The (001) surface plane of TiO₂ (Pnma) (film 18.1 angstroms in thickness) was studied in DFT (r2SCAN), where its surface energy equals 0.85 J/m². In the lab, TiO2 (rutile, P42/mnm) shows a mean surface energy of 2.2 J/m² (anhydrous surface).

The (110) surface of Pb3SnSeTe3 (P4/mmm) (9.7 Å film) was studied in DFT (r2SCAN) (remark: doubtful: it includes the strain energy of another functional's geometry), where its surface energy equals 0.21 J/m².

Within DFT-PBEsol, the (11-20) surface of ZrV2CN2 (P3m1) (7.6 Å film) is found to have a surface energy of 2.43 J/m².

The (11-20) surface plane of ordered PbS₀.₅Se₀.₅ (R-3m) (film 6.4 angstroms in thickness) was studied in DFT-PBE (remark: doubtful: it includes the strain energy of another functional's geometry), where its surface energy equals 0.50 J/m².

The (0001) surface of AuInSn (R-3m) (15.3 Å film) was studied in DFT-PBEsol, where its surface energy equals 0.49 J/m².

Within DFT (r2SCAN), the (110) surface plane of chalcopyrite AgGaSe₂ (I-42d) (film 4.2 angstroms in thickness) (remark: doubtful: it includes the strain energy of another functional's geometry) is found to have a surface energy of 0.29 J/m².

The (10-10) surface plane of wurtzite GaP (film 6.6 angstroms in thickness) was studied in PET-OMat-S (machine-learned potential), where its surface energy equals 0.63 J/m². In the lab, GaP (F-43m) shows a surface energy of 2.6 J/m² (single crystal, (100) face, indentation bend fracture).

Within rev-vdW-DF2, the (010) surface plane of TiSi2-type TiGe₂ (film 10.7 angstroms in thickness) (remark: doubtful: it includes the strain energy of another functional's geometry) is found to have a surface energy of 1.54 J/m².

Within DFT (r2SCAN), the (010) surface plane of ordered Hf₀.₅Ti₀.₅S₂ (Pc) (film 18.6 angstroms in thickness) is found to have a surface energy of 0.91 J/m².

Within PBE+D3(BJ), the (11-20) surface plane of ordered InP₀.₅As₀.₅ (R3m) (film 6.3 angstroms in thickness) (remark: doubtful: it includes the strain energy of another functional's geometry) is found to have a surface energy of 0.77 J/m².

Within DFT-PBEsol, the (110) surface plane of Heusler FeCo₂In (film 8.3 angstroms in thickness) is found to have a surface energy of 1.89 J/m².

The (010) surface of HfTiGe2 (P21/m) (5.7 Å film) was studied in DFT-PBEsol, where its surface energy equals 1.71 J/m².

Within SevenNet-l3i5 (machine-learned potential), the (100) surface plane of SiHfO₄ (P4/nbm) (film 5.0 angstroms in thickness) is found to have a surface energy of 0.62 J/m².

Within DFT (r2SCAN), the (110) surface plane of eta-AuSn₄ (Ccce) (film 8.6 angstroms in thickness) is found to have a surface energy of 0.40 J/m².

Within DFT-PBE, the (001) surface plane of NiSi (Pmmn) (film 4.7 angstroms in thickness) (remark: doubtful: it includes the strain energy of another functional's geometry) is found to have a surface energy of 1.67 J/m².

Within DFT-PBEsol, the (010) surface plane of Ge₄S₂SeTe (Cm) (film 4.0 angstroms in thickness) is found to have a surface energy of 0.25 J/m².